Relaxed structures from a DFT study of these cases:
- Mo(CO)6 adsorbed on a full inhibitor layer of (dimethylamino)dimethyl(octyl)silane (bound by SiMe2(nOct)(NMe2) + H* → SiC10H23* + C2H7N; 2.8 per nm²) on amorphous SiO2 with 4.1 OH per nm²
- the reaction Mo(CO)6 → Mo(CO)5* + CO at a full inhibitor layer of (dimethylamino)dimethyl(octyl)silane (bound by SiMe2(nOct)(NMe2) + H* → SiC10H23* + C2H7N; 2.8 per nm²) on amorphous SiO2 with 4.1 OH per nm²
- Mo(CO)6 adsorbed on a full inhibitor layer of (dimethylamino)dimethyl(octyl)silane (bound by SiMe2(nOct)(NMe2) + H* → SiC10H23* + C2H7N; 2.8 per nm²), less one molecule per cell, on amorphous SiO2 with 4.1 OH per nm²
- the reaction Mo(CO)6 → Mo(CO)5* + CO at a full inhibitor layer of (dimethylamino)dimethyl(octyl)silane (bound by SiMe2(nOct)(NMe2) + H* → SiC10H23* + C2H7N; 2.8 per nm²), less one molecule per cell, on amorphous SiO2 with 4.1 OH per nm²

They can include metastable forms and reference structures, such as a clean host or a free molecule. Learned potentials proposed many of the starting structures, and made any amorphous part.

A slab (C30H78O60Si32), relaxed in r2SCAN+rVV10 with the first 34 atoms held:
200
Lattice="12.0481 0 0 -0.1842 12.0409 0 0 0 32.5" pbc="T T F"
H 6.495 8.504 6
H 1.397 2.37 6.221
H 5.891 4.253 6.189
H 11.44 11.547 6.236
O 0.269 11.591 6.618
O 0.771 2.226 6.933
O 8.161 3.645 7.092
H 10.633 4.226 7.212
Si 6.606 3.958 7.436
Si 6.571 8.685 7.449
Si 0.771 0.764 7.654
O 7.192 10.182 7.744
H 2.94 4.14 7.884
Si 9.444 3.98 8.027
O 5.941 2.668 8.148
O 7.549 7.546 8.092
O 5.076 8.57 8.086
O 2.237 0.405 8.21
O 6.488 5.182 8.481
O 9.145 0.083 8.704
O 11.695 0.874 8.784
O 9.067 5.368 8.81
O 3.884 10.753 8.875
O 9.703 2.679 8.951
Si 7.654 6.183 8.968
Si 7.948 10.878 9.001
Si 3.326 0.06 9.347
Si 10.2 1.178 9.301
Si 4.285 9.267 9.312
O 8.806 9.659 9.647
O 2.968 8.441 9.835
O 6.863 11.426 10.101
O 5.329 9.28 10.562
O 2.308 11.819 10.685
Si 3.009 4.297 9.33
O 3.03 5.894 9.448
O 4.475 1.16 9.662
Si 5.363 2.515 9.667
O 4.373 3.738 9.991
O 1.79 3.62 10.162
O 7.306 6.44 10.528
Si 2.861 7.017 10.565
O 6.527 2.632 10.81
O 10.315 1.081 10.906
Si 9.201 9.465 11.21
O 1.416 6.786 11.26
O 10.691 9.991 11.461
O 11.718 3.236 11.561
O 4.145 7.021 11.572
Si 1.283 3.316 11.675
O 9.002 7.954 11.721
Si 7.103 11.464 11.71
O 9.036 3.154 11.815
Si 10.445 2.326 11.948
Si 4.965 8.397 11.906
Si 7.592 2.433 12.017
Si 7.657 7.079 11.965
Si 1.99 0.302 12.124
O 7.904 0.853 12.086
O 8.191 10.356 12.093
O 1.974 1.935 12.214
O 0.294 11.853 12.305
O 6.406 7.994 12.511
O 1.643 4.581 12.656
Si 1.132 6.131 12.72
O 5.861 11.239 12.727
O 3.948 9.244 12.832
Si 11.434 10.607 12.752
O 7.936 5.99 13.114
O 11.647 6.234 13.244
O 0.332 9.392 13.247
O 2.707 11.612 13.263
O 10.723 1.788 13.437
O 7.091 2.776 13.532
O 1.923 7.155 13.723
O 10.383 11.206 13.845
Si 3.337 10.27 13.925
Si 1.147 8.479 14.308
Si 5.942 11.221 14.376
Si 10.288 0.646 14.499
Si 8.282 6.205 14.698
O 8.739 0.988 14.839
Si 7.351 1.806 14.818
Si 11.207 6.603 14.792
O 9.666 7.056 14.79
H 7.23 9.414 14.785
O 6.204 0.688 14.923
O 2.291 9.463 14.876
O 4.526 10.685 14.913
O 7.174 10.362 14.959
H 4.167 5.968 15.056
O 0.039 7.891 15.325
O 8.61 4.825 15.437
O 7.102 7.074 15.385
H 5.195 4.619 15.565
O 11.551 5.352 15.714
H 7.956 4.202 15.794
O 11.13 0.763 15.855
C 4.722 5.546 15.899
O 7.172 2.773 16.127
H 2.087 3.747 16.104
H 0.697 2.659 16.172
H 10.629 9.684 16.275
H 1.403 11.085 16.257
H 4.264 8.59 16.444
Si 5.962 6.764 16.566
C 1.256 3.413 16.73
H 3.996 5.284 16.676
H 5.861 9.216 16.84
H 1.695 0.67 16.866
H 7.005 2.343 16.968
C 5.173 8.387 17.012
Si 0.135 4.835 17.148
C 10.386 10.292 17.148
H 9.307 10.48 17.129
C 1.141 11.709 17.116
H 1.891 6.52 17.208
Si 11.338 11.892 17.194
H 3.774 10.982 17.359
H 1.675 2.935 17.619
H 10.206 3.497 17.73
H 8.733 7.104 17.797
H 7.266 5.121 17.92
C 1.124 6.218 17.935
H 10.604 9.694 18.038
H 3.718 0.504 18.109
C 6.839 6.116 18.087
H 0.498 7.108 18.08
H 4.908 8.401 18.072
C 10.729 4.338 18.192
H 10.029 5.174 18.232
C 3.382 11.467 18.259
C 1.882 11.206 18.358
H 1.703 10.132 18.495
H 6.081 10.982 18.452
C 7.937 7.076 18.553
H 7.548 8.103 18.6
C 11.04 0.81 18.717
H 9.995 1.124 18.679
H 11.656 1.702 18.846
H 6.083 5.996 18.876
H 3.579 6.953 18.906
H 2.285 4.844 19.148
H 10.995 4.063 19.215
H 5.921 0.445 19.289
C 1.798 5.822 19.253
H 1.496 11.697 19.261
H 10.515 7.41 19.409
C 5.657 11.394 19.376
C 4.184 11.015 19.471
H 11.161 0.186 19.607
H 4.093 9.928 19.586
H 8.417 10.915 19.62
C 2.849 6.827 19.714
H 8.812 5.664 19.928
C 8.546 6.727 19.906
H 2.382 7.811 19.85
H 1.04 5.697 20.037
C 9.777 7.568 20.207
H 9.509 8.632 20.157
H 8.171 0.409 20.344
H 3.757 11.453 20.382
C 7.943 11.365 20.5
H 5.376 7.529 20.573
H 6.434 9.836 20.639
C 6.485 10.929 20.567
H 7.793 6.865 20.691
H 4.024 5.427 20.845
C 3.577 6.419 20.987
H 0.3 8.041 20.958
C 4.665 7.403 21.401
C 10.429 7.273 21.548
H 6.035 11.312 21.492
H 10.716 6.215 21.587
H 4.222 8.393 21.563
H 9.772 11.326 21.681
H 2.855 6.312 21.806
C 11.653 8.142 21.802
H 11.349 9.196 21.818
C 8.73 11.008 21.754
H 8.723 9.93 21.934
H 7.14 8.21 22.284
H 9.701 7.421 22.356
H 5.919 6.017 22.465
H 2.208 8.73 22.501
H 8.297 11.489 22.635
C 5.421 6.977 22.652
H 0.688 6.771 23.05
C 0.34 7.809 23.094
C 6.455 7.998 23.111
C 1.517 8.74 23.347
H 5.953 8.947 23.331
H 4.706 6.795 23.464
H 1.176 9.771 23.477
H 11.687 7.859 23.934
H 7.783 6.607 24.109
H 2.077 8.458 24.24
C 7.251 7.537 24.323
H 7.991 8.281 24.625
H 6.596 7.353 25.177
